Computed values

formula, case, method, remark, result
"amorphous multicomponent oxide with In, Ga and Zn cations in a mole ratio of 1:2:1", "Zn atom (neighbours O at 1.89, 1.92, 1.99 and 2.15 Å; nearest metal In at 2.92 Å; 4.43 Å from the defect) at interstitial H (charge 0; as H on metal; nearest metals Zn at 1.7 Å, Ga at 2.5 Å, Ga at 2.8 Å, Ga at 2.9 Å and In at 2.9 Å)", DFT-r2SCAN, a learned potential made the glass; this form is never the stable one in HSE06, s-channel spin population in the atom's projector augmented-wave sphere -0.001 electrons; p-orbital spin population in the atom's PAW sphere 0.001 electrons; on-site d spin population (PAW sphere) 0.006 electrons
amorphous indium zinc oxide with an atomic In:Zn ratio of 2:1, "O atom (neighbours Zn at 2.10 Å (which has 4 O), In at 2.10 Å (5 O), In at 2.15 Å (5 O); 3.13 Å from the defect) at an O vacancy (charge +1; the missing O was bonded to 4 In; nearest metals In at 1.7 Å, In at 2.4 Å, In at 2.5 Å, In at 2.8 Å and Zn at 3.6 Å)", LAK on r2SCAN geometries, a learned potential made the glass; it may ionize in a larger cell; this form is never the stable one in HSE06, s-channel spin population in the atom's projector augmented-wave sphere 0.007 electrons; p-orbital spin population in the atom's PAW sphere 0.069 electrons
"amorphous multicomponent oxide with In, Ga and Zn cations in a mole ratio of 4:1:1", "O atom (neighbours Zn at 1.96 Å (which has 4 O), Zn at 2.10 Å (5 O), In at 2.12 Å (4 O), In at 2.22 Å (6 O); 3.19 Å from the defect) at an O vacancy (charge +1; the missing O was bonded to 3 In and 1 Zn; nearest metals In at 2.0 Å, In at 2.3 Å, Zn at 2.4 Å, In at 2.4 Å and Zn at 3.2 Å)", DFT-r2SCAN, a learned potential made the glass; it may ionize in a larger cell; this form is never the stable one in HSE06, s-channel spin population in the atom's projector augmented-wave sphere 0.004 electrons; p-orbital spin population in the atom's PAW sphere 0.039 electrons
non-crystalline InGaZnO4, "O atom (neighbours Ga at 1.81 Å (which has 4 O), Zn at 1.95 Å (4 O), In at 2.06 Å (4 O); 2.67 Å from the defect) at an O vacancy (charge +1; the missing O was bonded to 2 In and 1 Zn; nearest metals In at 1.9 Å, In at 1.9 Å, Zn at 2.9 Å, Zn at 3.4 Å and Ga at 3.6 Å)", LAK on r2SCAN geometries, a learned potential made the glass; this form is never the stable one in HSE06, s-channel spin population in the atom's projector augmented-wave sphere 0.005 electrons; p-orbital spin population in the atom's PAW sphere 0.071 electrons
"amorphous multicomponent oxide with In, Ga and Zn cations in a mole ratio of 2:3:1", "H atom (neighbours Ga at 1.57 Å (which has 3 O); nearest O at 2.49 and 2.64 Å) at an O vacancy holding one H (charge 0; as H on metal; the missing O was bonded to 1 In and 2 Ga; nearest metals In at 2.0 Å, Zn at 2.2 Å, In at 3.1 Å, Ga at 3.2 Å and Ga at 3.2 Å)", DFT-r2SCAN, a learned potential made the glass; this form is never the stable one in HSE06, s-channel spin population in the atom's projector augmented-wave sphere 0.001 electrons
amorphous In-Ga-Zn oxide (In:Ga:Zn = 1:3:2), "H atom (nearest O at 0.990 and 2.41 Å; its O has Ga at 1.96 Å (which has 5 O), In at 2.18 Å (6 O), Zn at 2.29 Å (5 O)) at an O vacancy holding two H (charge +1; as one H on metal and a hydroxyl; the missing O was bonded to 2 Ga and 2 Zn; nearest metals Zn at 1.7 Å, Ga at 1.9 Å, Ga at 2.3 Å, Zn at 2.5 Å and Ga at 3.4 Å)", LAK on r2SCAN geometries, a learned potential made the glass; it may ionize in a larger cell; this form is never the stable one in HSE06, s-channel spin population in the atom's projector augmented-wave sphere -0.004 electrons
amorphous indium gallium oxide with an atomic In:Ga ratio of 1:1, "In atom (neighbours O at 2.04, 2.05, 2.11 and 2.14 Å; nearest metal Ga at 3.35 Å; 4.82 Å from the defect) at an O vacancy (charge +1; the missing O was bonded to 3 Ga; nearest metals Ga at 1.9 Å, Ga at 2.1 Å, Ga at 2.3 Å, Ga at 3.3 Å and In at 3.4 Å)", HSE06 on r2SCAN geometries, a learned potential made the glass; the structure isn't a minimum in HSE06; it may ionize in a larger cell; this form is never the stable one in HSE06, s-channel spin population in the atom's projector augmented-wave sphere 0.004 electrons; p-orbital spin population in the atom's PAW sphere 0.002 electrons; on-site d spin population (PAW sphere) 0.001 electrons
amorphous indium zinc oxide with an atomic In:Zn ratio of 1:1, "In atom (neighbours O at 2.10, 2.11, 2.12, 2.13 and 2.16 Å; H at 2.09 Å; nearest metal Zn at 3.10 Å; 2.09 Å from the defect) at interstitial H (charge 0; as H on metal; nearest metals Zn at 1.7 Å, In at 2.1 Å, Zn at 2.4 Å, Zn at 2.9 Å and In at 3.0 Å)", HSE06 on r2SCAN geometries, a learned potential made the glass; the structure isn't a minimum in HSE06; this form is never the stable one in HSE06, s-channel spin population in the atom's projector augmented-wave sphere -0.009 electrons; p-orbital spin population in the atom's PAW sphere 0.000 electrons; on-site d spin population (PAW sphere) 0.016 electrons
"amorphous multicomponent oxide with In, Ga and Zn cations in a mole ratio of 3:2:1", "O atom (neighbours Ga at 1.86 Å (which has 3 O), In at 2.05 Å (6 O), In at 2.26 Å (6 O); 3.06 Å from the defect) at an O vacancy holding two H (charge +1; as H2; the missing O was bonded to 2 In, 1 Ga and 1 Zn; nearest metals Ga at 2.0 Å, Zn at 2.6 Å, In at 2.8 Å, In at 3.1 Å and In at 3.6 Å)", LAK on r2SCAN geometries, a learned potential made the glass; it may ionize in a larger cell; this form is never the stable one in HSE06, s-channel spin population in the atom's projector augmented-wave sphere 0.008 electrons; p-orbital spin population in the atom's PAW sphere 0.051 electrons
amorphous Ga-Zn oxide (Ga:Zn = 1:2), "H atom (neighbours Ga at 1.66 Å (which has 4 O), Zn at 1.78 Å (3 O); nearest O at 2.56 and 2.65 Å) at an O vacancy holding one H (charge 0; as H on metal; the missing O was bonded to 2 Ga and 1 Zn; nearest metals Zn at 1.9 Å, Ga at 2.0 Å, Ga at 2.0 Å, Zn at 2.5 Å and Ga at 3.3 Å)", LAK on r2SCAN geometries, a learned potential made the glass; it may ionize in a larger cell; this form is never the stable one in HSE06, s-channel spin population in the atom's projector augmented-wave sphere 0.013 electrons
amorphous indium zinc oxide with an atomic In:Zn ratio of 5:1, "H atom (neighbours Zn at 1.77 Å (which has 3 O), In at 1.95 Å (5 O); nearest O at 2.74 and 2.82 Å; H at 1.74 Å) at an O vacancy holding two H (charge +1; as two H on metals; the missing O was bonded to 4 In and 1 Zn; nearest metals Zn at 1.9 Å, In at 2.4 Å, In at 2.6 Å, In at 2.8 Å and In at 2.8 Å)", DFT-r2SCAN, a learned potential made the glass; the structure isn't a minimum in HSE06; this form is never the stable one in HSE06, s-channel spin population in the atom's projector augmented-wave sphere 0.103 electrons
amorphous In-Ga-Zn oxide (In:Ga:Zn = 1:3:6), "O atom (neighbours Zn at 2.09 Å (which has 4 O), Ga at 2.12 Å (4 O), In at 2.16 Å (5 O), Zn at 2.32 Å (5 O); 2.39 Å from the defect) at an O vacancy (charge +1; the missing O was bonded to 2 Ga and 1 Zn; nearest metals Ga at 1.5 Å, Ga at 1.6 Å, Zn at 3.0 Å, Zn at 3.1 Å and Zn at 3.5 Å)", DFT-r2SCAN, a learned potential made the glass; this form is never the stable one in HSE06, s-channel spin population in the atom's projector augmented-wave sphere 0.011 electrons; p-orbital spin population in the atom's PAW sphere 0.080 electrons
"amorphous multicomponent oxide with In, Ga and Zn cations in a mole ratio of 3:1:1", "In atom (neighbours O at 2.10, 2.14, 2.16, 2.31, 2.37 and 2.38 Å; nearest metal In at 3.34 Å; 4.77 Å from the defect) at an O vacancy (charge +1; the missing O was bonded to 3 In and 1 Ga; nearest metals Ga at 1.7 Å, In at 2.2 Å, In at 2.5 Å, In at 2.9 Å and In at 3.4 Å)", DFT-r2SCAN, a learned potential made the glass; this form is never the stable one in HSE06, s-channel spin population in the atom's projector augmented-wave sphere 0.002 electrons; p-orbital spin population in the atom's PAW sphere 0.001 electrons; on-site d spin population (PAW sphere) 0.001 electrons
amorphous In-Ga-Zn oxide (In:Ga:Zn = 1:1:4), "In atom (neighbours O at 2.03, 2.05, 2.08 and 2.10 Å; nearest metal Zn at 3.00 Å; 5.07 Å from the defect) at an O vacancy (charge +1; the missing O was bonded to 3 Zn; nearest metals Zn at 1.9 Å, Zn at 1.9 Å, Zn at 2.5 Å, Zn at 3.0 Å and Zn at 3.0 Å)", DFT-r2SCAN, a learned potential made the glass; it may ionize in a larger cell; this form is never the stable one in HSE06, s-channel spin population in the atom's projector augmented-wave sphere 0.008 electrons; p-orbital spin population in the atom's PAW sphere 0.001 electrons; on-site d spin population (PAW sphere) 0.000 electrons
"amorphous multicomponent oxide with In, Ga and Zn cations in a mole ratio of 4:2:3", "O atom (neighbours Ga at 1.80 Å (which has 3 O), Zn at 1.97 Å (4 O), In at 2.05 Å (5 O); 2.92 Å from the defect) at an O vacancy (charge +1; the missing O was bonded to 1 In, 1 Ga and 2 Zn; nearest metals Ga at 1.7 Å, Zn at 2.1 Å, Zn at 2.2 Å, In at 2.4 Å and Zn at 3.5 Å)", LAK on r2SCAN geometries, a learned potential made the glass; this form is never the stable one in HSE06, s-channel spin population in the atom's projector augmented-wave sphere 0.005 electrons; p-orbital spin population in the atom's PAW sphere 0.050 electrons
"amorphous multicomponent oxide with In, Ga and Zn cations in a mole ratio of 5:1:3", "Zn atom (neighbours O at 1.94, 2.00, 2.02 and 2.21 Å; H at 1.69 Å; nearest metal In at 2.91 Å; 1.69 Å from the defect) at interstitial H (charge 0; as H on metal; nearest metals Zn at 1.7 Å, In at 2.2 Å, Zn at 2.6 Å, Ga at 3.0 Å and Ga at 3.2 Å)", DFT-r2SCAN, a learned potential made the glass; the structure isn't a minimum in HSE06; this form is never the stable one in HSE06, s-channel spin population in the atom's projector augmented-wave sphere -0.010 electrons; p-orbital spin population in the atom's PAW sphere 0.007 electrons; on-site d spin population (PAW sphere) 0.082 electrons
"amorphous multicomponent oxide with In, Ga and Zn cations in a mole ratio of 3:1:2", "H atom (neighbours Zn at 1.72 Å (which has 4 O), Zn at 1.89 Å (5 O); nearest O at 2.04 and 2.38 Å) with the most spin in its sphere at interstitial H (charge 0; as H on metal; nearest metals Zn at 1.7 Å, Zn at 1.9 Å, Zn at 2.7 Å, In at 3.0 Å and Zn at 3.1 Å)", LAK on r2SCAN geometries, a learned potential made the glass; the structure isn't a minimum in HSE06; this form is never the stable one in HSE06, s-channel spin population in the atom's projector augmented-wave sphere 0.216 electrons
amorphous Ga-Zn oxide (Ga:Zn = 1:5), "O atom (neighbours Zn at 1.86 Å (which has 3 O), Zn at 1.91 Å (4 O), Zn at 1.97 Å (4 O); 2.17 Å from the defect) at an O vacancy holding one H (charge 0; as H on metal; the missing O was bonded to 1 Ga and 3 Zn; nearest metals Ga at 1.7 Å, Zn at 2.2 Å, Zn at 2.3 Å, Zn at 2.7 Å and Zn at 3.3 Å)", HSE06 on r2SCAN geometries, a learned potential made the glass; it may ionize in a larger cell; this form is never the stable one in HSE06, s-channel spin population in the atom's projector augmented-wave sphere 0.005 electrons; p-orbital spin population in the atom's PAW sphere 0.098 electrons
amorphous indium gallium oxide with an atomic In:Ga ratio of 2:1, "In atom (neighbours O at 2.11, 2.13, 2.15, 2.17 and 2.26 Å; nearest metal In at 3.16 Å; 4.7 Å from the defect) at an O vacancy (charge +1; the missing O was bonded to 3 In and 1 Ga; nearest metals In at 1.9 Å, In at 2.1 Å, Ga at 2.2 Å, In at 2.7 Å and Ga at 3.3 Å)", HSE06 on r2SCAN geometries, a learned potential made the glass; this form is never the stable one in HSE06, s-channel spin population in the atom's projector augmented-wave sphere 0.001 electrons; p-orbital spin population in the atom's PAW sphere 0.001 electrons; on-site d spin population (PAW sphere) 0.000 electrons
amorphous gallium zinc oxide with an atomic Ga:Zn ratio of 5:1, "Zn atom (neighbours O at 1.89, 1.90 and 1.92 Å; H at 1.64 and 1.96 Å; nearest metal Zn at 2.90 Å; 1.64 Å from the defect) at an O vacancy holding two H (charge +1; as two H on metals; the missing O was bonded to 2 Ga and 2 Zn; nearest metals Ga at 2.0 Å, Zn at 2.0 Å, Zn at 2.3 Å, Ga at 2.4 Å and Ga at 3.3 Å)", LAK on r2SCAN geometries, a learned potential made the glass; this form is never the stable one in HSE06, s-channel spin population in the atom's projector augmented-wave sphere -0.018 electrons; p-orbital spin population in the atom's PAW sphere 0.000 electrons; on-site d spin population (PAW sphere) 0.126 electrons
amorphous In-Ga-Zn oxide (In:Ga:Zn = 1:1:2), "In atom (neighbours O at 2.02, 2.08, 2.11, 2.14 and 2.57 Å; nearest metal Zn at 3.06 Å; 5.0 Å from the defect) at an O vacancy (charge +1; the missing O was bonded to 2 In and 1 Ga; nearest metals In at 2.1 Å, Ga at 2.5 Å, In at 2.6 Å, Zn at 3.1 Å and In at 4.0 Å)", LAK on r2SCAN geometries, a learned potential made the glass; this form is never the stable one in HSE06, s-channel spin population in the atom's projector augmented-wave sphere 0.001 electrons; p-orbital spin population in the atom's PAW sphere 0.000 electrons; on-site d spin population (PAW sphere) 0.000 electrons
amorphous Ga2O3, "Ga atom (neighbours O at 1.82, 1.85, 1.86 and 1.91 Å; nearest metal Ga at 3.01 Å; 4.0 Å from the defect) at an O vacancy holding one H (charge 0; as H on metal; the missing O was bonded to 3 Ga; nearest metals Ga at 1.8 Å, Ga at 2.0 Å, Ga at 2.6 Å, Ga at 2.7 Å and Ga at 3.0 Å)", HSE06 on r2SCAN geometries, a learned potential made the glass; it may ionize in a larger cell; this form is never the stable one in HSE06, s-channel spin population in the atom's projector augmented-wave sphere 0.006 electrons; p-orbital spin population in the atom's PAW sphere 0.001 electrons; on-site d spin population (PAW sphere) 0.000 electrons
amorphous gallium zinc oxide with an atomic Ga:Zn ratio of 2:1, "Ga atom (neighbours O at 1.79, 1.85, 1.88 and 1.90 Å; nearest metal Zn at 3.05 Å; 7.38 Å from the defect) at an O vacancy holding one H (charge 0; as H on metal; the missing O was bonded to 2 Ga and 2 Zn; nearest metals Zn at 1.7 Å, Ga at 2.1 Å, Zn at 2.4 Å, Ga at 2.5 Å and Ga at 3.5 Å)", LAK on r2SCAN geometries, a learned potential made the glass; this form is never the stable one in HSE06, s-channel spin population in the atom's projector augmented-wave sphere 0.005 electrons; p-orbital spin population in the atom's PAW sphere 0.004 electrons; on-site d spin population (PAW sphere) 0.002 electrons
amorphous In-Ga oxide (In:Ga = 1:2), "O atom (neighbours Ga at 1.86 Å (which has 4 O), In at 2.07 Å (4 O), In at 2.08 Å (5 O); 1.92 Å from the defect) at an O vacancy (charge +1; the missing O was bonded to 4 In; nearest metals In at 2.2 Å, In at 2.3 Å, In at 2.3 Å, Ga at 3.3 Å and Ga at 3.6 Å)", HSE06 on r2SCAN geometries, a learned potential made the glass; it may ionize in a larger cell; this form is never the stable one in HSE06, s-channel spin population in the atom's projector augmented-wave sphere 0.013 electrons; p-orbital spin population in the atom's PAW sphere 0.036 electrons